HSE predicts that interstitial-type H defect near the boundary of non-crystalline Y2O3 on non-crystalline SiO2 (2.0 Å into the amorphous SiO2 from interface 1, bonded to 1 O at charge +1, bonded to 1 Si at charge -1) (remark: one site in one model; shallow levels aren't counted; includes a wider rearrangement of the stack) has an equilibrium trap charge state with EF at Ev of a-Y2O3 of 1 e and a stable charge state with the Fermi level at the conduction band minimum of a-Y2O3 of -1 e. rev-vdW-DF2 gives Ir(CH2CHCHCH2)Cp adsorbed on Ir(211) precovered with 5.5 H per nm² (1.82 nm² cell) (remark: this method missed its lab check on clean surfaces) a formation energy (against Ir(CH2CHCHCH2)Cp(g)) of -3.32 eV and an adsorption energy penalty vs. the clean surface (positive = weaker binding) of 1.14 eV. r²SCAN predicts that a Ga atom (bonded to 4 O; 3.98 Å from the defect) at an O vacancy (charge +2; the missing O was bonded to 4 In; nearest metals In at 2.2 Å, In at 2.6 Å, In at 2.7 Å, In at 3.1 Å and In at 3.6 Å) in amorphous In-Ga-Zn oxide (In:Ga:Zn = 3:1:1) (remark: not checked against measurements; a learned potential made the glass; without the cell's charged background, about 0.2 eV higher per unit of positive charge; with the core hole its sign may differ) has an initial-state contribution to the Ga 1s binding energy shift from the average over Ga atoms in the defect-free film of 0.41 eV and a Ga 1s binding energy shift without final-state effects, relative to the same atom in the absence of the defect of 0.05 eV. r²SCAN predicts that Mo at the Σ7 (321) symmetric tilt boundary with a [-111] tilt axis in fcc rhodium (substituting for Rh, 3.7 solute atoms per nm²) (remark: the solute's site lies off the boundary plane) has a minimum Mo-Rh distance of 2.59 Å, a Bader charge on the molybdenum solute of 1.05 e and an additional expansion perpendicular to the boundary plane vs. the clean boundary of 0.03 Å. harmonic transition-state theory on rev-vdW-DF2 predicts that HCl* + O* → OH* + Cl* on Ni(111) (remark: this method missed its lab check on barriers; the path may rise further; only an estimate, as no saddle converged) has a log10 of the forward rate coefficient in s⁻¹ per surface site at 200 °C, for unit coverages of the reactants of 11.9, a log10 of the forward rate coefficient in s⁻¹ per surface site at 300 °C, for unit coverages of the reactants of 11.7, a log10 of the forward rate coefficient in s⁻¹ per surface site at 400 °C, for unit coverages of the reactants of 11.6 and a log10 of the reverse rate constant in s⁻¹ at 300 °C, per site at unit coverages of 1.6. rev-vdW-DF2 gives the band of the rock of CH3 bonded to C (mixed with the rock of CH2 bonded to C and N; N-C stretch of CH2 bonded to C and N; the highest in wavenumber of 7 such; one mode per cell) at the reacting site after the step O-H* + Hf(NEt2)4 → O-Hf(NEt2)3* + HNEt2 on α-cristobalite SiO2(101) slab bearing 4.9 single silanols (≡Si-OH) per square nanometer of surface (1.6 nm² cell) (remark: such values missed their lab check in r2SCAN+rVV10; the product may have lower forms) a wave number (harmonic) of 1175 cm⁻¹. HSE gives Sr_{In} in zinc-blende InSb a distance between Sr and its nearest neighbor Sb in the 0 charge state of 3.10 Å, a displacement of Sr from the lattice site in charge state 0 of 1.20 Å, a distance between Sr and its nearest neighbor Sb in the -1 charge state of 3.07 Å and a displacement of Sr from the lattice site in charge state -1 of 2.23 Å. ωB97M(2) with measured sublimation enthalpies and rev-vdW-DF2's formation energy of the solid predicts that the reaction Ti(C6H6)2(g) + Si2H6(g) → TiSi2(s) + C6H6(g) + 3 C2H2(g) + 3 H2(g) (remark: the same calculation in ωB97M-V missed its lab check) has an enthalpy change of the reaction at 298 K of 4.15 eV. HSE gives the Y_{Al}-Vac_{Al} associate in w-AlN (charge -1, spin 1, about Cs symmetry, nucleus: N with 4 Al at 1.88 to 1.89 Å, 2.89 Å from the atom with the most spin, mean of 2 alike) a nitrogen-14 hyperfine interaction tensor eigenvalue closest to zero of 0.64 MHz, an intermediate-magnitude principal value of the ¹⁴N hyperfine tensor of 0.65 MHz, a largest-magnitude principal component of the nitrogen-14 hyperfine interaction of 3.41 MHz and a part of the ¹⁴N hyperfine constant a_iso due to core-electron spin polarization of -0.83 MHz. harmonic transition-state theory on rev-vdW-DF2 predicts that WO2Cl2* → WO2Cl* + Cl* over Si-terminated tetragonal WSi2(112) in the presence of 4.8 CH3 per nm² (1.24 nm² cell) (remark: this method missed its lab check on clean surfaces' barriers; the surface itself rearranges; the layer rearranges into a higher form than its reference, and a lower one may exist; the barrier may be far too high, as the path may not begin at the reactant's lowest pose; the saddle has no imaginary mode on a rigid slab; may be too fast, as any rise to the separated fragments isn't counted) has a log₁₀ of the forward rate constant kf (s⁻¹) at 200 °C of 0.2, a log₁₀ of the forward rate constant kf (s⁻¹) at 300 °C of 2.5 and a log₁₀ of the forward rate constant kf (s⁻¹) at 400 °C of 4.0. r2SCAN on HSE06 geometries gives the C_{O}-Y_{Al} associate in alpha-Al2O3 (charge +3, spin 1/2, about C1 symmetry) a net unpaired spin on all aluminum atoms combined of 0.07 electrons, a net unpaired spin on all carbon atoms combined of 0.62 electrons, a net unpaired spin on all oxygen atoms combined of 0.28 electrons and a net unpaired spin on all yttrium atoms combined of 0.04 electrons. optB86b-vdW on r2SCAN geometries predicts that Ni_{i} in W2N in I41/amd, #141 (remark: not checked against measurements; the host's order may not be its lowest; a lower, disordered structure isn't counted) has a heat of solution of Ni from bulk nickel of 2.84 eV. RPBE gives Zr at the Cu(111)/Al-terminated wurtzite AlN(0001) coincidence interface (one solute atom per 0.72 nm², matched at 13:9 surface cells, rotated by 13.9°, AlN strained by -2.2% and -2.2%) (remark: the same calculation in r2SCAN missed its lab check; an idealized interface, with no sites tried inside the AlN; the conductor would break within itself first; includes a transfer of charge that parted faces wouldn't have) a ΔW_sep per solute atom (Rice-Wang), solute on the AlN fracture surface, negative for embrittlement of 1.57 eV. optB88-vdW//rev-vdW-DF2 gives the elementary step Al(CH3)2Cl* → Al(CH3)2* + Cl* on NiAl(110) (Al/Ni termination) precovered with 7.5 Cl nm⁻² (0.94 nm² cell) (remark: the same calculation in rev-vdW-DF2 missed its lab check on clean surfaces' barriers; the layer rearranges into a higher form than its reference, and a lower one may exist; an adsorbed state may be short-lived; no saddle was found on the path) an activation energy along the proposed path, from the adsorbed reactant of 0.93 eV. PBEsol on HSE06 geometries gives B on C's site next to Si on C's site in 4H-SiC in P63mc (4H polytype, charge 0, spin 1/2, on the quasi-cubic site of C and the quasi-cubic site of C, about C1 symmetry, nucleus: Si with 3 C at 1.88 to 1.89 Å and 1 B at 1.98 Å, 1.98 Å from the atom with the most spin) a net spin within the atom's Voronoi cell of 0.076 electrons. HISS gives In on Al's site near the interface of amorphous Al2O3 on amorphous InGaZnO4 (2.0 Å into the amorphous Al2O3 from interface 2, at a site bonded to 4 O) (remark: one site in one model; shallow levels aren't counted) a thermodynamically stable charge state for all Fermi levels in the gap of amorphous InGaZnO4 of 0.00 e.